DFT results

Q: What does SevenNet-l3i5 (machine-learned potential) give for PtAlIn [P4/mmm, no. 123] ((2+2) SL)?
A: The mean atomic volume is 19.9 Å^3/atom.

Q: What does SevenNet-l3i5 (machine-learned potential) give for CdHgOTe [P-4, no. 81] ((2+2) SL) (remark: doubtful: it relaxed to a cell whose proportions differ from the given one's by over 8%)?
A: The mean atomic volume is 25.2 Å^3/atom.